Computed values

amorphous gallium zinc oxide with an atomic Ga:Zn ratio of 1:5, Zn atom (bonded to 4 O; 3.90 Å from the defect) at an O vacancy (charge +2; the missing O was bonded to 4 Zn; nearest metals Zn at 2.1 Å, Zn at 2.6 Å, Zn at 2.7 Å, Zn at 2.8 Å and Zn at 3.4 Å) by LAK on r2SCAN geometries (remark: such values missed their lab check; a learned potential made the glass; the sign means little, as η is near 1) → electric quadrupole interaction constant C_Q(⁶⁷Zn) -23.8 MHz